Calculated properties

Task: estimate the PET-OMat-S (machine-learned potential) result for CoFe₂Mn₂ (I4mm).
Answer: lowest ω_opt(Γ) (< 0 if imaginary) 162.3 cm^-1